Simulation summary

Q: What does DFT (r2SCAN) give for MoNbHf4C6 (C2/m) (remark: doubtful: the cell and its end members may not have kept one structure)?
A: The mixing enthalpy with respect to P-3m1 Hf2NbC3 and P-3m1 Hf2MoC3 is 2.172 meV per atom.